Computed values

compound; space group; system; method; remark; result
Br6 In1 Rh1; C2, #5; nanosheet, number of layers: 1; rev-vdW-DF2; -; directionally averaged hole effective mass (harmonic mean) 5.159 m0
Al2 Ge1 Mg1 N4; Pm, #6; substitutional sulfur on the nitrogen site (S(N)) (next to 1 Al, 1 Ge and 2 Mg), 1 of 16 replaced; TASK; -; "calculated largest Eg near the Fermi energy 1.587 eV; calculated energy separation between the highest filled and lowest empty states 0.575 eV"
Li1 O3 Ru1(11-20) slab; R3c, #161; 7.5 Å slab; PBEsol+DMFT; -; calculated VBM–CBM gap 0.00 eV
BaIr2; P4332; (001) surface, 6.7 Å film; SevenNet-l3i5 (machine-learned potential); -; surface energy per unit area 1.31 J/m²
Ba2 Ga3 Ge4 In1; P-4m2, #115; substitutional cadmium on the indium site (Cd(In)), 1 of 4 replaced; r2SCAN+rVV10; -; density of states N(E) averaged over approximately EF ± 0.4 eV 0.291 states/eV per atom
Cd4 Mg2 Se1 Te5; Pmm2, #25; -; DD-r2SCANH; -; "calculated largest Eg near the Fermi energy 2.362 eV; calculated energy separation between the highest filled and lowest empty states 2.362 eV"
Au1 Bi1 Sn1; R3, #146; -; MACE-MPA-0 (machine-learned potential); -; compression modulus 44 GPa
In5 P2 Sb3(010) slab; Immm, #71; 11.5 Å slab; r2SCAN+SOC; doubtful: it includes the strain energy of another functional's geometry; surface energy per unit area 0.24 J/m²